DFT results

ZrAsBr, free-standing 2D crystal, uniaxial strain εyy = -1.2%, y in-plane and ⊥ shortest lattice vector by DFT (PBEsol) (remark: doubtful) -> EA 3.59 eV
SnCdO2, free-standing 2D crystal by DFT (r2SCAN) (remark: doubtful) -> EA 1.74 eV
GeSb2SeTe3, free-standing 2D crystal, uniaxial Δa/a0 = -1%, with a the shortest lattice vector by DFT-LDA (remark: doubtful) -> EA 4.91 eV
TiS2, free-standing 2D crystal, in the TiSe2 lattice by RPBE -> EA 5.62 eV
Ge2PBr, sheet, +1.2% biaxial strain in its plane by hybrid DFT (HSE06) -> EA 4.27 eV
Sn2TiS6, sheet by DFT (r2SCAN) -> EA 6.26 eV
BiSbTe3, free-standing 2D crystal, +4.5% equibiaxial in-plane strain by DFT (r2SCAN) (remark: doubtful) -> EA 5.05 eV
ZrO2, free-standing 2D crystal by optB88-vdW -> EA 3.68 eV
ScBiSb2Se2Te4, sheet by DFT (PBE) (remark: doubtful) -> EA 4.57 eV
PbSeO3, free-standing 2D crystal, +1.5% equibiaxial in-plane strain by r2SCAN+SOC -> EA 2.37 eV
Pb2SSe, sheet by hybrid DFT (HSE06) -> EA 2.69 eV
MoS2, sheet, -0.5% uniaxial strain along a shortest lattice vector by PBE0@PBE -> EA 3.59 eV
GeBi2Te4, free-standing 2D crystal, +0.8% equibiaxial in-plane strain by HSE06@PBE (remark: doubtful) -> EA 4.71 eV
SnO, free-standing 2D crystal, in the PbO lattice by DFT (PBE) -> EA 2.72 eV
SnPtS2Se2, free-standing 2D crystal by HSEsol (remark: doubtful) -> EA 4.88 eV
TiSn3S8, free-standing 2D crystal by DFT (r2SCAN) -> EA 5.97 eV
Pb2SeTe, free-standing 2D crystal by DFT-LDA -> EA 3.86 eV
CdTiCl6, free-standing 2D crystal, +2.4% equibiaxial in-plane strain by DFT (PBEsol) -> EA 5.80 eV
Bi2S3, free-standing 2D crystal by DFT (r2SCAN) -> EA 4.30 eV
In3Se2S, free-standing 2D crystal by PBE0@PBE (remark: doubtful) -> EA 3.85 eV
SnSSe, free-standing 2D crystal by DFT (PBE) (remark: doubtful) -> EA 5.43 eV
ScSbS3, free-standing 2D crystal by DFT (PBEsol) -> EA 4.36 eV
SnZrS2Se2, free-standing 2D crystal by hybrid DFT (HSE06) -> EA 6.16 eV
Cd3ZnBr8, sheet by RPBE -> EA 3.25 eV
ScInNb2S4Se4, sheet, +2% biaxial strain in its plane by rVV10 (remark: doubtful) -> EA 5.61 eV
Sc2Sb2S3Te2Se, free-standing 2D crystal by AM05 (remark: doubtful) -> EA 3.58 eV
NaSbSeTe, free-standing 2D crystal, ε = +2.4% along the shortest lattice translation, zero transverse strain by RPBE -> EA 4.44 eV
WS2, free-standing 2D crystal, in the WSe2 lattice by LAK -> EA 4.74 eV
NaNbCl6, free-standing 2D crystal, -1.5% equibiaxial in-plane strain by HSE06@PBE -> EA 4.61 eV
Sn2PtS3Se3, sheet by rVV10 (remark: doubtful) -> EA 4.77 eV
InTeI, free-standing 2D crystal, uniaxial Δa/a0 = +0.75%, with a the shortest lattice vector by RPBE -> EA 4.13 eV
SnS2, free-standing 2D crystal by DFT (r2SCAN) -> EA 5.58 eV